Calculated properties

At the LAK level, Ta$_2$Ti$_2$GeSi [P4mm] (lattice parameters set to Ta$_2$V$_2$GeSi values) shows a density of states N(E) averaged over approximately E$_F$ ± 0.2 eV of 0.537 states/eV per atom.
According to r2SCAN+rVV10, Sb$_2$Se$_2$Te [R$\bar{3}$m] has a frequency of the lowest Γ-point optical mode (negative values denote imaginary frequencies) of 48.17 1/cm.
According to r2SCAN meta-GGA, ordered CdS0.2Se0.2Te0.6 [R3m] (+0.8% uniaxial strain along [0001]) has a strain energy of 0.362 meV atom⁻¹ and a tension-positive uniaxial stress of 0.454 GPa.
At the r2SCANh level, In$_6$PSb$_5$ [C222] (under 1 GPa pressure) shows a V/N of 32.5 Å3/atom.
According to HSE06 hybrid DFT, CoBiSe [Pmn2$_1$] (lattice parameters set to CoBiTe values) (remark: without LO-TO splitting) has a highest phonon wavenumber at q = 0 (without LO–TO splitting) of 231 1/cm.
At the SCAN level, ZrMoN [P4/nmm] shows an E$_{form}$ of -1.32 eV per atom.
At the DFT (PBEsol) level, Cs$_2$Rb$_6$TeSe$_3$ [Fmm2] shows a V/N of 45.4 Å3/atom.
According to WC, TiRh$_5$ [Cmmm] (uniaxial [001] strain of -2%) has a density of states N(E) averaged over approximately E$_F$ ± 0.2 eV of 1.092 states/eV per atom.
At the DFT (PBEsol) level, Ba$_2$Cd$_4$P$_2$SbAs [I4mm] shows an elastic stiffness coefficient c$_{11}$ of 74.44 GPa, an elastic stiffness coefficient c$_{12}$ of 25.12 GPa, an elastic stiffness coefficient c$_{13}$ of 28.89 GPa, an elastic stiffness coefficient c$_{33}$ of 57.82 GPa and an elastic stiffness coefficient c$_{44}$ of -3.86 GPa.
According to revTPSS, Ba2Al4Si3Ge [P-4m2] has an E$_{form}$ of -0.32 eV per atom.
At the rVV10 level, MnFeSe$_2$ [P$\bar{4}$m2] (remark: doubtful: the run may have ended in a false, metastable or unconverged electronic or spin state) shows a magnetic moment of 0.85 μB per atom.
According to r2SCAN meta-GGA, NaAgPtBr$_6$ [P312] has a CBM effective mass of 1.53 m_0.